When the (010) surface plane of TiIrO₄ (space group Cmmm, No. 65) (9.8-Å-thick slab) is calculated with PBE, the surface energy is 0.8 J/m².
We ran RPBE on the (001) surface plane of VCr₂O₆ (space group P4₂/mnm, No. 136) (4.3-Å-thick slab) (remark: doubtful: it includes the strain energy of another functional's geometry) and found that its surface energy is 1.6 J/m².
When the (11-20) surface of SiC2 (space group P-3m1) (4.4 Å film) is calculated with non-SCC DFTB (tight binding), the surface energy is 2.1 J/m².
We ran SCC-DFTB (tight binding) on the (111) surface plane of Ag (11.7-Å-thick slab) and found that its surface energy is 1.1 J/m². In experiments on Ag (Fm-3m), the mean surface energy is 1.13 J/m².
We ran PBE on the (010) surface plane of Nb₂SC (space group Imm2, No. 44) (7.9-Å-thick slab) and found that its surface energy is 2.3 J/m².
We ran PBE on the (100) surface plane of TaWO₄ (space group Cmmm, No. 65) (7.0-Å-thick slab) (remark: doubtful: it includes the strain energy of another functional's geometry) and found that its surface energy is 1.3 J/m².
We ran PET-OMAD-S (machine-learned potential) on the (100) surface plane of CaN₂ (space group I4/mmm, No. 139) (3.6-Å-thick slab) and found that its surface energy is 0.7 J/m².
When the (110) surface of TeSe (space group P4/mmm) (14.3 Å film) is calculated with optB88-vdW, the surface energy is 0.3 J/m².
When the (100) surface plane of CsCNS (space group Pnma, No. 62) (11.9-Å-thick slab) is calculated with revTPSS (remark: doubtful: it includes the strain energy of another functional's geometry), the surface energy is 0.1 J/m².
We ran PBEsol on the (100) surface plane of TiCuAl₂ (space group Pmn2₁, No. 31) (6.2-Å-thick slab) and found that its surface energy is 1.7 J/m².
When the (11-20) surface plane of Pb₂STe (space group R-3m, No. 166) (6.5-Å-thick slab) is calculated with LDA (remark: doubtful: it includes the strain energy of another functional's geometry), the surface energy is 0.7 J/m².
We ran PET-OMAD-S (machine-learned potential) on the (11-20) surface plane of Be₃HgS₂Se₂ (space group R3m, No. 160) (7.3-Å-thick slab) and found that its surface energy is 0.2 J/m².
When the (101) surface of BaSrCl4 (space group P4/mmm) (12.3 Å film) is calculated with PBE (remark: doubtful: it includes the strain energy of another functional's geometry), the surface energy is 0.1 J/m².
We ran PBEsol on the (100) surface plane of AgBiSCl₂ (space group Cmcm, No. 63) (6.0-Å-thick slab) and found that its surface energy is 0.3 J/m².
When the (010) surface plane of SnGeSb₂Te₅ (space group Cm, No. 8) (6.2-Å-thick slab) is calculated with PBE, the surface energy is 0.1 J/m².
When the (010) surface plane of Ti₃Cu₂Al (space group Pmmn, No. 59) (16.7-Å-thick slab) is calculated with PBE (remark: doubtful: it includes the strain energy of another functional's geometry), the surface energy is 2.2 J/m².